Simulation summary

gas-phase ligand exchange between Pt(CH<sub>2</sub>CHCH<sub>2</sub>)<sub>2</sub> and Si<sub>2</sub>H<sub>6</sub> to form PtH(CH<sub>2</sub>CHCH<sub>2</sub>) and CH<sub>2</sub>CHCH<sub>2</sub>SiH<sub>2</sub>SiH<sub>3</sub>
functional: transition-state theory with Eckart tunneling on ωB97M-V//ωB97X-D3(BJ)
remark: not checked against measurements; a lower saddle may exist
high-pressure-limit log₁₀(reaction efficiency per collision) at 100 °C: -12.6
high-pressure-limit log₁₀(reaction efficiency per collision) at 200 °C: -10.9
high-pressure-limit log₁₀(reaction efficiency per collision) at 300 °C: -9.8
high-pressure-limit log₁₀(reaction efficiency per collision) at 400 °C: -9.1

third transition state in the aqueous cleavage of the Si-N bond of SiH(OH)2-NHSiH3 (a cluster model of silicon nitride) by F⁻ with NH4⁺, 3 further explicit waters, etchant at 1 mol/L, its parts already together, associative path; at this point: Si-N breaks and H transfer
functional: ωB97M-V/SMD//B3LYP-D4
Wiberg bond order (WBO) of the silicon–nitrogen bond to the leaving group: 0.34
IAO charge on the central Si atom: 1.64 e
q<sub>IAO</sub>(leaving N): -0.94 e

Si-I, complex of a substitutional Au dopant and interstitial Cr (Au<sub>Si</sub>–Cr<sub>i</sub>), lowest-energy configuration for each charge state
functional: HSE
P<sub>min</sub> (q = -1, E<sub>F</sub> at VBM), lowest principal value of the elastic dipole tensor P<sub>ij</sub> (P > 0 for expansion): 1.8 eV
intermediate principal value of the elastic dipole tensor (positive = expansive) for charge state -1, Fermi level at the VBM: 7.5 eV
maximum eigenvalue of the elastic dipole tensor P<sub>ij</sub> for q = -1 and E<sub>F</sub> = E<sub>VBM</sub> (positive = expansive): 10.1 eV

Ga1 P1 in F-43m, recoil event initiated on the gallium sublattice, 35.7 eV PKA bonded to 4 P, 144-atom supercell, 0 K, recoil along [1 1 0.17], 28° from the direction to a bonded neighbor, impact parameter 0.5 Å relative to the Ga atom 3.8 Å ahead, single trajectory
functional: r2SCAN molecular dynamics
instantaneous KE of the primary recoil (t = 5.7 fs): 33.35 eV
instantaneous KE of the primary recoil (t = 8.06 fs): 30.49 eV
instantaneous KE of the primary recoil (t = 11.87 fs): 24.47 eV
instantaneous KE of the primary recoil (t = 17.62 fs): 19.45 eV
instantaneous KE of the primary recoil (t = 26.13 fs): 14.50 eV
instantaneous KE of the primary recoil (t = 38.09 fs): 4.68 eV

amorphous In-Ga-Zn oxide (In:Ga:Zn = 2:1:3), Ga atom (neighbours O at 1.81, 1.86, 1.89 and 1.89 Å; nearest metal Zn at 3.06 Å), defect-free, quenched sample 6
functional: LAK ΔSCF on r2SCAN geometries
remark: not checked against measurements; a learned potential made the glass
ΔE<sub>B</sub>(Ga 2p) with respect to the pristine-film Ga average: 0.34 eV

Pca2₁ HfO<sub>2</sub> with Y on 3.12% and P on 3.12% of the cation sites, relaxed lattice parameters and positions (zero stress), one Hf<sub>30</sub>YPO<sub>64</sub> SQS, no configurational averaging
functional: HSE
remark: not checked against measurements
calculated electronic band gap (counting any defect levels): 5.93 eV

gaseous SiFCl2I, name: dichlorofluoroiodosilane
functional: G0W0@ωB97X-D3(BJ)//ωB97X-D3(BJ)
electron binding energy of occupied level 1, numbered downward from the highest with degenerate levels taken together: 10.6 eV
electron binding energy of occupied level 2, numbered downward from the highest with degenerate levels taken together: 12.3 eV
electron binding energy of occupied level 3, numbered downward from the highest with degenerate levels taken together: 12.5 eV
electron binding energy of occupied level 4, numbered downward from the highest with degenerate levels taken together: 12.9 eV
electron binding energy of occupied level 5, numbered downward from the highest with degenerate levels taken together: 13.3 eV
electron binding energy of occupied level 6, numbered downward from the highest with degenerate levels taken together: 14.0 eV

4H-SiC, complex of a Be atom occupying a Si lattice site and a S atom occupying a C lattice site (Be<sub>Si</sub>–S<sub>C</sub>), lowest-energy configuration for each charge state
functional: DD-r2SCAN
remark: not checked against measurements
trace of the relaxation volume tensor for q = +1, E<sub>F</sub> at the VBM: 7.5 Å^3
Ω<sub>rel</sub> for q = +1 with E<sub>F</sub> at the conduction-band minimum: 7.9 Å^3
sensitivity of the defect formation energy to biaxial tensile strain in the (001) plane, charge state +1, electron chemical potential at the VBM: -210 meV/%
strain derivative of the defect formation energy for uniaxial stress along [100] (tensile strain positive), charge state +1, E<sub>F</sub> at the VBM, minimum over defect orientations: -110 meV/%
max. dE_f/dε over orientations (uniaxial stress ∥ [100], tensile ε > 0, q = +1, E<sub>F</sub> = E<sub>VBM</sub>): -63 meV/%

splitting of surface-bound SiH<sub>2</sub>I<sub>2</sub> into surface-bound SiHI<sub>2</sub> and H on the Co/Si-terminated (100) face of CoSi already carrying 20.5 adsorbed cobalt atoms per square nanometer, A = 1.17 nm²
functional: harmonic transition-state theory on rev-vdW-DF2
remark: this method missed its lab check on clean surfaces' barriers; an adsorbed state may be short-lived; the saddle is mainly another motion than the bond's breaking; further bonds break past the saddle
log10 of the reverse reaction rate per site in s⁻¹ at unit coverages and 300 °C: -2.5

OsAl in Pm-3m, antisite disorder, long-range order parameter 0.00, where 1 is ordered and 0 random, begun with parallel moments
functional: LDA on PBEsol geometries
remark: run without spin, though such a defect may be magnetic; the lattice partly rebuilt itself on relaxing; a cell changed shape, which a film might not allow; relaxed without spin
DOS at E<sub>F</sub>: 0.59 states/(eV atom)
energy per atom relative to the perfect crystal: 0.239 eV per atom

hydroxylated (-111) surface of monoclinic ZrO<sub>2</sub> with 4.5 bridging OH groups per nm², Hf atom (in C6H17HfN2O; bonded to 2 N and O, and to 2 O of the surface) of the adsorbed product of the step O-Hf(NEtMe)3* + H2O → O-Hf(NEtMe)2(OH)* + HNEtMe (earlier: Hf(NEtMe)4 binds at O-H and loses NEtMe as HNEtMe), 0.75 nm⁻² coverage
functional: r2SCAN+rVV10
remark: the product may have lower forms
d<sub>min</sub>(Hf–N): 2.06 Å
maximum bond distance r<sub>max</sub>(Hf–N): 2.16 Å
hafnium–oxygen bond length: 2.10 Å
shortest Hf–O bond length to the surface: 1.90 Å
max. Hf-O bond length (adsorbate-substrate): 2.18 Å
vertical position with respect to the top non-H surface atom prior to adsorption: 1.1 Å

the gas-phase dissociative ionization e⁻ + CrO2(OH)(OiPr) → CrO(OH)(OiPr)⁺ + O + 2 e⁻
functional: ωB97M-V//ωB97X-D3(BJ)
remark: not checked against measurements; the double hybrid and the other functionals disagree
thermochemical threshold E<sub>th</sub>(0 K): 12.70 eV

B2 Hf1 in P6/mmm, vacancy-assisted Sn migration, occupying the Hf lattice site, associated with a missing Hf atom
functional: r²SCAN
remark: not checked against measurements; may not be converged with the cell's size
impurity–vacancy binding energy (positive if attractive): 0.58 eV

the reaction CH3C(CH3)NC(CH3)NCH(CH2)CH2* → CH3C(CH2)NC(CH3)NCH(CH2)CH2* + H* on Al-terminated NiAl(100)
functional: harmonic transition-state theory on optB88-vdW//rev-vdW-DF2
remark: the same calculation in rev-vdW-DF2 missed its lab check on barriers
decadic logarithm of the forward rate coefficient in s⁻¹ at 200 °C: 1.7
decadic logarithm of the forward rate coefficient in s⁻¹ at 300 °C: 3.8
decadic logarithm of the forward rate coefficient in s⁻¹ at 400 °C: 5.2
log10 of the reverse reaction rate per site in s⁻¹ at unit coverages and 300 °C: -0.6

first intermediate along the pathway for aqueous Si–O cleavage by H<sub>3</sub>PO<sub>4</sub> in SiO<sub>2</sub> modeled as the SiF<sub>3</sub>-OSi(OH)<sub>3</sub> cluster, no further explicit waters, etchant at 1 mol/L, associative path; at this point: adduct
functional: ωB97M-V/SMD//B3LYP-D4
Wiberg bond order (WBO) of the silicon–oxygen bond to the leaving group: 0.69
IAO charge on the central Si atom: 2.04 e
q<sub>IAO</sub>(leaving O): -1.02 e

Si0.5Ge0.5(100), with OH on each dimer's Si and H on its Ge, on alternate sides of the row, band of the bend of GeH bonded to Ge and two Si (2 modes per cell) at the reacting site before the step O-H* + Hf(NMe2)4 → O-Hf(NMe2)3* + HNMe2, 1.2 nm² cell
functional: GGA-PBEsol
remark: not checked against measurements; one random arrangement of the alloy
IR intensity per cell with the field normal to the surface: 0.6 km/mol